vdW-DF3-opt2 predicts that neutral antisite Mg on the Si sublattice (MgSi) in rhombohedral Mg2Pt3Si [R-3m] (24 atoms per supercell, pure elements as reference) has a formation energy of 0.53 eV.

HSE06 gives neutral antisite Ge on the Mo sublattice (Ge_{Mo}) (next to 2 V) in tetragonal VMo5Ge2 [P-4m2] (32 atoms per supercell, pure elements as reference) (remark: doubtful: it includes the strain energy of another functional's geometry) a formation energy of 1.85 eV.

PBEsol predicts that a neutral vacancy on the C sublattice (VC) (site 1 of 2) in hexagonal Hf4C3S [P63/mmc] (48 atoms per supercell, pure elements as reference) has a formation energy of 1.63 eV.

HSE06 gives neutral antisite Nb on the W sublattice (NbW) in monoclinic NbW2Mo8 [C2/m] (33 atoms per supercell, pure elements as reference) (remark: doubtful: it includes the strain energy of another functional's geometry) a formation energy of -0.44 eV.

AM05 predicts that neutral antisite Sc on the Al sublattice (ScAl) (site 2 of 2) in monoclinic Sc3GaAl2N6 [Pm] (24 atoms per supercell, pure elements as reference) (remark: doubtful: it includes the strain energy of another functional's geometry) has a formation energy of -1.54 eV.

LDA gives a neutral vacancy on the Al sublattice (VAl) in orthorhombic Ga5AlP4Sb2 [Pmm2] (48 atoms per supercell, pure elements as reference) (remark: doubtful: it includes the strain energy of another functional's geometry) a formation energy of 4.35 eV.

HSE06 predicts that neutral antisite Al on the Cu sublattice (AlCu) in orthorhombic Ag2CuAl2 [Imm2] (35 atoms per supercell, pure elements as reference) (remark: doubtful: it includes the strain energy of another functional's geometry) has a formation energy of 0.06 eV.

HSE06 predicts that neutral antisite Se on the S sublattice (SeS) in tetragonal Cd2SSe [I-42d] (40 atoms per supercell, pure elements as reference) has a formation energy of 0.05 eV.

PBEsol gives a neutral vacancy on the Ag sublattice (VAg) (3-fold site) in trigonal Ag5Pb2O6 [P-31m] (26 atoms per supercell, pure elements as reference) a formation energy of 0.42 eV.

r²SCAN predicts that a neutral vacancy on the Ge sublattice (VGe) (site 3 of 3) in monoclinic SrNiGe2 [P2/m] (32 atoms per supercell, pure elements as reference) has a formation energy of 1.81 eV.

HSE06 predicts that neutral antisite Te on the Ti sublattice (TeTi) in orthorhombic ZrTiAs2Te2 [Imm2] (30 atoms per supercell, pure elements as reference) (remark: doubtful: it includes the strain energy of another functional's geometry) has a formation energy of 4.72 eV.

vdW-DF2 gives a neutral vacancy on the S sublattice (VS) in tetragonal Zn5S2SeTe2 [I-4m2] (30 atoms per supercell, pure elements as reference) (remark: doubtful: it includes the strain energy of another functional's geometry) a formation energy of 2.80 eV.

r²SCAN+SOC predicts that neutral antisite Al on the As sublattice (AlAs) (site 2 of 2) in orthorhombic Al2AsSb [Pmm2] (48 atoms per supercell, pure elements as reference) (remark: doubtful: it includes the strain energy of another functional's geometry) has a formation energy of 3.62 eV.

SevenNet-0 (machine-learned potential) gives a neutral vacancy on the Ir sublattice (VIr) in cubic Ir3Si7 [Im-3m] (in the iridium-rich limit, using a cell of 40 atoms) a formation energy of 2.63 eV.

LDA predicts that a neutral vacancy on the O sublattice (VO) in trigonal ZrSn2O6 [P-31m] (27 atoms per supercell, pure elements as reference) (remark: doubtful: it includes the strain energy of another functional's geometry) has a formation energy of 4.29 eV.

revTPSS predicts that a neutral vacancy on the Sn sublattice (VSn) (site 3 of 5) in orthorhombic SiSn [Imm2] (in the tin-rich limit, using a cell of 30 atoms) (remark: doubtful: it includes the strain energy of another functional's geometry) has a formation energy of 1.81 eV.

rVV10 predicts that neutral antisite S on the Pt sublattice (SPt) (next to 6 S) in trigonal HfPt2S3Se3 [P3m1] (36 atoms per supercell, pure elements as reference) has a formation energy of 2.37 eV.

r²SCAN predicts that a neutral vacancy on the O sublattice (VO) (4-fold site) in trigonal actinium(III) oxide [P-3m1] (in the actinium-rich limit, using a cell of 30 atoms) has a formation energy of 0.87 eV.

SevenNet-0+D3(BJ) (machine-learned potential) gives a neutral vacancy on the Cd sublattice (VCd) in monoclinic Mg2CdSn3O6 [Cm] (48 atoms per supercell, pure elements as reference) a formation energy of 2.09 eV.

LDA predicts that a neutral native Sn interstitial (Sn_{i}) in rhombohedral Sn4Bi2P [R-3m] (28 atoms per supercell, pure elements as reference) (remark: doubtful: it includes the strain energy of another functional's geometry) has a formation energy of 0.45 eV.

BLYP gives a neutral vacancy on the Mn sublattice (VMn) (site 2 of 2) in tetragonal Mn3Ge [I4/mmm] (in the manganese-rich limit, using a cell of 32 atoms) (remark: doubtful: it includes the strain energy of another functional's geometry) a formation energy of 0.37 eV.

PBEsol gives a neutral vacancy on the S sublattice (VS) (site 4 of 7) in monoclinic Mg2Zn6S7Se [Cm] (32 atoms per supercell, pure elements as reference) a formation energy of 3.83 eV.

PET-OMAD-S (machine-learned potential) gives the neutral H interstitial (H_{i}) in trigonal W2TiMoS8 [P3m1] (48 atoms per supercell, pure elements as reference) (remark: doubtful: it includes the strain energy of another functional's geometry) a formation energy of -0.06 eV.

SevenNet-0 (machine-learned potential) gives a neutral Ga vacancy (14-fold site) in Lu5Ga3O [Fmmm] (36-atom cell, from the pure elements) a formation energy of 2.14 eV.